- Cu5Ge [C2/m]: r²SCAN volume 12.0 Å³ per atom